DFT results

At the PBEsol + Boltzmann transport level, MnP-type NiSi(010) with one surface Si vacancy per cell (in-plane cell area 114 Å²) (remark: the same calculation in r2SCAN missed its lab check on pure metals) shows a diffusivity of surface scattering, 1 - p (0 if perfectly specular) of 0.691, a Δρ·d per surface, thick-film limit, averaged over current directions of 15.02 μΩ cm nm, a Δρ·d per surface, thick-film limit, I ∥ [100] of 12.53 μΩ cm nm, a Δρ·d per surface, thick-film limit, I ∥ [001] of 17.53 μΩ cm nm, a σ$_d$ (diffuse scattering, per defect) of 33.9 Å² and an added resistivity × thickness versus the clean surface, scaled to one defect per nm² of 7.37 μΩ cm nm.
According to r²SCAN + Boltzmann transport, a fluorite CoSi$_2$(111) slab with 8.2 C atoms per nm² placed at random on its Si-terminated surface and then annealed (147 Å² surface cell, as-cut distance 0.77 Å from the topmost layer to the (Co) layer beneath, average of 2 structures) (remark: this method missed its lab check on pure metals) has a diffusivity of surface scattering, 1 - p (0 if perfectly specular) of 0.798 and a Δρ·d per surface, thick-film limit of 15.07 μΩ cm nm.